Computed values

[DFT-r2SCAN] Sn₂Ge₅Si (Pmm2, #25), point defect Sn_Ge⁰ (site 1 of 5), vs. pure elements, 32 atoms/cell: defect formation energy = 0.2 eV
[DFT-HSE06] VW4Ge2Si8 (Fmm2), neutral Ge-on-W antisite (next to 3 Ge and 7 Si), 45-atom cell, from the pure elements (remark: doubtful: it includes the strain energy of another functional's geometry): defect formation energy = 4.5 eV
[DFT (LDA)] CdZnS₂ (Pmm2, #25), point defect Oᵢ⁰, vs. pure elements, 24 atoms/cell (remark: doubtful: it includes the strain energy of another functional's geometry): defect formation energy = -0.4 eV
[DFT-PBEsol] Mg3Sc4Hf (P4/mmm), neutral Sc-on-Mg antisite (site 1 of 2), 32-atom cell, from the pure elements: defect formation energy = 0.3 eV
[BEEF-vdW] NaAgCl₆ (P1̄, #2), point defect Naᵢ⁰, vs. pure elements, 32 atoms/cell (remark: doubtful: it includes the strain energy of another functional's geometry): defect formation energy = -3.3 eV
[optB88-vdW] Na₂InBiI₆ (R3, #146), point defect v_Na⁰ (site 2 of 2), vs. pure elements, 40 atoms/cell (remark: doubtful: it includes the strain energy of another functional's geometry): defect formation energy = 2.9 eV
[PET-OMAD-S (machine-learned potential)] Nb₃Te₂ (I4/mmm, #139), point defect Nb_Te⁰, supercell of 25 atoms, under tellurium-rich conditions (remark: doubtful: it includes the strain energy of another functional's geometry): defect formation energy = 3.3 eV
[BEEF-vdW] Cd2HgZn3S6 (P3m1), neutral Hg-on-Zn antisite (site 2 of 3), 36-atom cell, from the pure elements (remark: doubtful: it includes the strain energy of another functional's geometry): defect formation energy = 1.8 eV
[DFT-r2SCAN] Sr₃Pd₇Al₂ (C2/m, #12), point defect v_Sr⁰ (16-fold site), vs. pure elements, 36 atoms/cell (remark: doubtful): defect formation energy = 1.8 eV
[DFT (LDA)] LaZnAl (Pnma, #62), point defect Oᵢ⁰, vs. pure elements, 24 atoms/cell (remark: doubtful: it includes the strain energy of another functional's geometry): defect formation energy = -4.8 eV
[DFT-HSE06] CsRbTl2I4 (P2/m), neutral Rb vacancy, 32-atom cell, from the pure elements (remark: doubtful: it includes the strain energy of another functional's geometry): defect formation energy = 4.3 eV
[DFT (LDA)] ScAlNb₂O₈ (Cm, #8), point defect Nbᵢ⁰, vs. pure elements, 36 atoms/cell (remark: doubtful: it includes the strain energy of another functional's geometry): defect formation energy = 1.8 eV